Li replacing Au (Li(Au)) in SnAuCu (space group #139) (1 in every 10 substituted) was studied in AM05, where its density of states within about 0.4 eV of the Fermi energy equals 0.315 states/eV per atom.

MoZrTi₂Se₈ (space group #12) was studied in MS1, where its density of states within about 0.4 eV of the Fermi energy equals 0.294 states/eV per atom, its spin polarization around the Fermi energy equals 51.82 % and its largest single-site spin moment (m_max) equals 1.675 μ_B.

Ag replacing Ir (Ag(Ir)) (site 1 of 3) in AlIr₅ (space group #65) (1 in every 30 substituted) was studied in LDA, where its density of states within about 0.4 eV of the Fermi energy equals 0.889 states/eV per atom.

MoTa₃ (space group #51) was studied in GGA-PBEsol, where its density of states within about 0.4 eV of the Fermi energy equals 0.964 states/eV per atom.

Ca replacing Sr (Ca(Sr)) in FeSrB (space group #129) (1 in every 8 substituted) was studied in HISS, where its density of states within about 0.4 eV of the Fermi energy equals 0.405 states/eV per atom, its spin polarization around the Fermi energy equals 7.17 %, its net spin magnetisation per cell equals 12.78 μ_B and its largest single-site spin moment (m_max) equals 1.802 μ_B.

Rh2Ni2AsP (space group P4mm) was studied in SCAN, where its density of states within about 0.4 eV of the Fermi energy equals 0.206 states/eV per atom.

Cd replacing Bi (Cd(Bi)) in BiZr₂As (space group #194) (1 in every 8 substituted) was studied in GGA-PBEsol, where its density of states within about 0.4 eV of the Fermi energy equals 0.446 states/eV per atom.

Within r²SCAN, Sc₄Si₃Ge (space group #8) is found to have a density of states within about 0.4 eV of the Fermi energy of 0.486 states/eV per atom and a ΔE_mix vs. Cmcm ScSi and Cmcm ScGe of 4.687 meV/atom.